Computed values

ωB97M-V//ωB97X-D3(BJ) run on gaseous RuF3(OH), name: trifluoro(hydroxo)ruthenium (remark: a ground state's spin is unsure; spin-contaminated) finished: ΔE for cation relaxation from the neutral equilibrium structure = -1.36 eV
r2SCAN+rVV10 run on Hf(NMe2)4 adsorbed on fluorinated monoclinic ZrO2(-111), with 18.0 F per nm², undissociated, 0.75 molecules/nm² (remark: not checked against measurements; the surface is metastable, as it has a lower form; a bond of the surface opens) finished: E_slab+ads − E_slab − E_ads,free = -2.54 eV
B2GP-PLYP-D3(BJ)//ωB97X-D3(BJ) run on gas-phase dissociative ionization e⁻ + Si(iPr)F3 → Si(iPr)F2⁺ + F + 2 e⁻ (remark: not checked against measurements) finished: reaction threshold energy from thermochemistry at 0 K = 14.33 eV
B2GP-PLYP-D3(BJ)//ωB97X-D3(BJ) run on gaseous FeO, name: iron monoxide (remark: this method's mean absolute error is over its lab check's limit; the double hybrid and the other functionals disagree) finished: adiabatic ionization potential = 7.89 eV
r2SCAN run on zinc-blende SiGe, Zn_i center, ordered alloy, total magnetic moment 1 μB for q = +1 and 0 μB for q = 0 (remark: such values missed their lab check) finished: relaxation energy in charge state +1, from the equilibrium geometry of charge state 0 = 0.02 eV, S (q = +1, from the q = 0 geometry) = 0.70, ħω_eff, charge state q = +1, along the +1/0 configuration coordinate = 26 meV, relaxation energy in charge state 0, from the equilibrium geometry of charge state +1 = 0.02 eV, S (q = 0, from the q = +1 geometry) = 0.68, ħω_eff, charge state q = 0, along the +1/0 configuration coordinate = 25 meV
r2SCAN-D4//ωB97X-D3(BJ) run on the gas-phase dissociative ionization e⁻ + AlH(NHtBu) → AlH⁺ + NHtBu + 2 e⁻ (remark: not checked against measurements) finished: reaction threshold energy from thermochemistry at 0 K = 10.98 eV
ωB97X-D3(BJ) run on gaseous AlMe2(OtBu)⁺, doublet, cation of: (tert-butoxo)dimethylaluminium finished: highest Hirshfeld spin density on any one methyl ligand = 0.68, OtBu Hirshfeld spin population = 0.07
PBE0-D3(BJ)//ωB97X-D3(BJ) run on gas-phase DI channel e⁻ + HfClBr2 → 2e⁻ + HfBr2⁺ + Cl (remark: not checked against measurements) finished: reaction threshold energy from thermochemistry at 0 K = 12.52 eV
LAK on r2SCAN geometries run on amorphous InGaZnO4, O atom (bonded to 2 Ga and 1 Zn at 1.83 to 1.88 Å), melt-quench model no. 2, without defects (remark: such values missed their lab check; a learned potential made the glass) finished: NQCC C_Q for ¹⁷O = 4.85 MHz
harmonic transition-state theory on optB88-vdW//rev-vdW-DF2 run on reaction MeCpH* → (MeCp)* + H* on Sc/Si-terminated ScSi(010) (axes c < a < b), MeCpH: 1-methylcyclopentadiene (remark: the same calculation in rev-vdW-DF2 missed its lab check on barriers) finished: base-10 logarithm of the forward reaction rate constant in s⁻¹ at 200 °C = 11.2, base-10 logarithm of the forward reaction rate constant in s⁻¹ at 300 °C = 11.5, base-10 logarithm of the forward reaction rate constant in s⁻¹ at 400 °C = 11.8, log10 of the reverse rate constant in s⁻¹ at 300 °C, per site at unit coverages = 1.0, log10 of the fraction of gas-phase collisions with the surface that lead to reaction at 300 °C = 0.0
r2SCAN run on a-In–Ga–Zn–O with cation ratio In:Ga:Zn = 2:1:1, O atom (bonded to 2 In and 1 Zn at 2.06 to 2.18 Å), melt-quench model no. 2, without defects (remark: such values missed their lab check; a learned potential made the glass) finished: NQCC C_Q for ¹⁷O = 2.10 MHz, electric-field-gradient (EFG) asymmetry η = 0.29
r2SCAN run on a-In–Ga–Zn–O with cation ratio In:Ga:Zn = 10:1:1, O atom (bonded to 3 In and 1 Ga; 3.37 Å from the defect) at an O vacancy holding two H (charge +2; as one H on metal and a hydroxyl; the missing O was bonded to 4 In; nearest metals In at 2.1 Å, In at 2.2 Å, In at 2.3 Å, In at 2.3 Å and In at 3.4 Å) (remark: such values missed their lab check; a learned potential made the glass) finished: NQCC C_Q for ¹⁷O = -2.36 MHz, electric-field-gradient (EFG) asymmetry η = 0.26
rev-vdW-DF2 run on reaction Ru(EtCp)* + O* → Ru(cyclo[C(CH2CH3)CCHCHCH])* + OH* on Ru(10-15) (remark: the barrier may be far too high, as the path may not begin at the reactant's lowest pose) finished: dTS(C-H), breaking bond = 1.44 Å, r(H···O) of the newly forming bond in the transition structure = 1.19 Å, magnitude of the TS imaginary frequency with the slab atoms held fixed = 1330 cm^-1, net Bader charge of the adsorbate at the transition state = -0.74 e, zero-point energy contribution to the forward activation barrier = -0.13 eV
PBE0-D3(BJ)/SMD//B3LYP-D4 run on aqueous-phase oxidation by HOCl of the Si-H bond in silicon modeled as a Si(SiH3)3-H cluster, microsolvated by 3 additional waters, 1 mol/L etchant, concerted oxidation (remark: this method missed its lab check; the change with temperature is unreliable; B3LYP-D4 and ωB97M-V disagree, so the saddle may be misplaced) finished: common logarithm of the transition-state theory (TST) rate per bond per second in 1 molar etchant at 80 °C = -4.8
PBE0-D3(BJ)//ωB97X-D3(BJ) run on intermediate formed when HfI4 undergoes gas-phase ligand exchange with Al(CH3)2Cl to yield HfClI3 and Al(CH3)2I, singlet, with both the reactant and the product bonds (remark: not checked against measurements) finished: enthalpy minus the summed enthalpies of the isolated reactants, all at 298 K = -77.9 kJ mol⁻¹
r2SCAN+rVV10 run on BCl3/Si(100) adsorption system, bare p(2×2) substrate with buckled dimers, undissociated, 0.85 molecules/nm² (remark: at best metastable, as a reacted form is lower in r2SCAN+rVV10) finished: shortest interfacial B-Si bond, adsorbate B to substrate Si = 2.04 Å, largest change in boron-chlorine bond length on adsorption = 0.160 Å
CCSD(T)//ωB97X-D3(BJ) run on dissociative electron capture by gaseous SiH(NSi2H6) to form the SiH⁻ anion and neutral NSi2H6 (remark: not checked against measurements) finished: reaction threshold energy from thermochemistry at 0 K = 3.44 eV
CCSD(T)//ωB97X-D3(BJ) run on gas-phase DI channel e⁻ + TeO2(OH) → 2e⁻ + TeO(OH)⁺ + O (remark: not checked against measurements) finished: reaction threshold energy from thermochemistry at 0 K = 11.14 eV
ωB97M-V//PBE0-D3(BJ) run on gas-phase reaction Cu(iPr-amd) + H2O → Cu(OH) + HiPr-amd, iPr-amd: N,N'-diisopropylacetamidinato (remark: not checked against measurements; unsure, as CCSD(T) disagrees) finished: reaction enthalpy ΔHr at T = 298 K = 45.3 kJ mol⁻¹, reaction Gibbs free energy at 298 K and 1 bar = 39 kJ mol⁻¹, reaction Gibbs free energy at 500 K and 1 bar = 33 kJ mol⁻¹, reaction Gibbs free energy at 700 K and 1 bar = 28 kJ mol⁻¹
r2SCAN ΔSCF run on α-quartz SiO2, (H_i–F_i) defect complex, charge 0, atom: O with 1 H at 0.97 Å and 1 Si at 1.65 Å, 1.0 Å from the defect (remark: such values missed their lab check) finished: O 1s core-electron binding energy shift (ΔCEBE) relative to the pristine lattice = 0.55 eV, initial-state component of the oxygen 1s XPS chemical shift, referenced to the defect-free host = 0.45 eV, ΔEB(O 1s) due to final-state effects (vs. the pristine host) = 0.10 eV
r2SCAN-D4/SMD//B3LYP-D4 run on the aqueous cleavage of the Si-Si bond of Si(OH)3-SiH3 (a cluster model of silicon) by F⁻, 1 further explicit water, etchant at 1 mol/L, associative path (remark: this method missed its lab check; the change with temperature is unreliable; with so few waters the separated reactants lie too high, so the etchant seems too reactive) finished: common logarithm of the transition-state theory (TST) rate per bond per second in 1 molar etchant at 80 °C = 9.3
PBEsol on r2SCAN geometries run on an extra Al atom in amorphous Cu50Ta50, relaxed from the largest voids, mean over sites (remark: not checked against measurements; a learned potential made the glass) finished: solution energy relative to bulk Al = -0.25 eV, insertion energy at the transition state of the easiest hop, with respect to bulk Al = 0.84 eV
RPBE run on adsorbed magnesium cluster of 4 atoms on the clean Ti-terminated TiN(111) surface, lowest-energy structure found, unreacted with the surface (remark: the same calculation in r2SCAN+rVV10 missed its lab check; the program warned about an electronic state; the slab's magnetism may be an artefact) finished: energy gain per atom on clustering of isolated adatoms (positive if clustering is favourable) = 0.09 eV, E_(N−1) + E1 − EN (adsorbed clusters and isolated adatom) = 0.19 eV
PBEsol on r2SCAN geometries run on Pt (Fm-3m), coherent (111) twin boundary, 2% in-plane biaxial tension (strain) (remark: not checked against measurements) finished: fault energy per unit area = 187 mJ/m²